Calculated properties

- gaseous MoO(OMe)4: PBE0-D3(BJ) shortest center-to-ligand Mo-O distance 1.664 Å, longest Mo-O bond length, centre to ligand 1.904 Å, q_IAO of the central Mo 1.87 e, Bader partial charge on the Mo centre 2.80 e
- gaseous MoO2Cl(OiPr)⁻, doublet, anion of: chloro(isopropoxo)dioxomolybdenum: ωB97X-D3(BJ) shortest Mo–O bond length (central atom to ligand) 1.709 Å, longest centre–ligand distance r_max(Mo–O) 1.946 Å, Mo-Cl internuclear distance 2.378 Å, smallest Cl–Mo–O valence angle 92 degrees, maximum bond angle θ(Cl-Mo-O) 113 degrees, min ∠O-Mo-O 109 degrees